Compound	Symmetry	Theory	Result
Y3Au2Zn9	Immm	r2SCAN	perceptual lightness L* 82; CIE a* 1; colour coordinate b* 4; CIELAB chroma C* 4
K2PdF4	C2/m	r2SCAN	E_f -2.39 eV atom⁻¹
La4PdAg3	Pmm2	r2SCAN	net spin moment 0.08 μB per atom
Cu2SnGeAs4	I-4	r2SCAN	principal component of the electric field gradient at the tin site -0.66 ×10²¹ V/m²; asymmetry parameter of the electric field gradient at Sn 0.00; principal component of the electric field gradient at the germanium site 0.64 ×10²¹ V/m²; asymmetry parameter of the electric field gradient at Ge 0.00; unsigned quadrupole coupling constant (QCC) of Ge 3.03 MHz; highest zero-field quadrupole resonance frequency of the Ge nuclei 0.505 MHz
NbCoAu	Cmcm	r2SCAN	product of resistivity and electron mean free path along the least favourable axis 34.7 ×10⁻¹⁶ Ω m²
SrGd2F8	C2/m	r2SCAN	E_hull 26 meV atom⁻¹; energy of cohesion 5.87 eV atom⁻¹; density 6.10 g/cm3
NaTl2AlBr6	P-3m1	r2SCAN+rVV10	m_n* parallel to the (001) plane 0.53 mₑ; electron effective mass along c 1.2 mₑ
NiPt(NH3)4(C2O4)2·4H2O	I222	r2SCAN+U+rVV10	saturation magnetic polarisation J_s 0.062 T
La3Co2Zn2	C2/m	r2SCAN	calculated energy band gap 0.00 eV
Ta3Nb2Au2	P-1	r2SCAN	cell volume per atom 17.6 Å3/atom
Ca4MnN4	Pnma	r2SCAN	⟨q_Bader⟩(Ca) 1.44 e; ⟨q_Bader⟩(Mn) 0.94 e; ⟨q_Bader⟩(N) -1.68 e
NiGaCr4Se8	F-43m	r2SCAN	unsigned quadrupole coupling constant (QCC) of Ga 3.29 MHz; highest zero-field quadrupole resonance frequency of the Ga nuclei 1.64 MHz; principal component of the electric field gradient at the chromium site -0.44 ×10²¹ V/m²; asymmetry parameter of the electric field gradient at Cr 0.31; unsigned quadrupole coupling constant (QCC) of Cr 1.58 MHz; highest zero-field quadrupole resonance frequency of the Cr nuclei 0.801 MHz
BaFe2OS2	Pmmn	r2SCAN	C11 102 GPa; C12 36.0 GPa; C13 29.0 GPa; C22 89.0 GPa; C23 44.7 GPa; C33 83.2 GPa
MgZnNiMnTi4O12	P1	r2SCAN+U	unsigned quadrupole coupling constant (QCC) of Zn 6.20 MHz; highest zero-field quadrupole resonance frequency of the Zn nuclei 1.78 MHz; principal component of the electric field gradient at the nickel site 0.41 ×10²¹ V/m²; asymmetry parameter of the electric field gradient at Ni 0.10; unsigned quadrupole coupling constant (QCC) of Ni 1.59 MHz; highest zero-field quadrupole resonance frequency of the Ni nuclei 0.795 MHz
CdHfTeO6	P-31c	r2SCAN	CBM effective mass 0.40 mₑ
Sr2Ni15Zn2	R-3m	r2SCAN	plasma frequency 3.02 eV; rms electron group velocity at E_F 2.08 ×10⁵ m/s; ρ_0 × λ 16.4 ×10⁻¹⁶ Ω m²; ω_p,min 2.84 eV; plasma frequency along the direction where it is highest 3.11 eV; resistivity–mean free path product along the best axis 16.3 ×10⁻¹⁶ Ω m²